DFT results

[MACE-MPA-0 (machine-learned potential)] EuCd2 [Imma, no. 74]: formation energy per atom = -0.35 eV/atom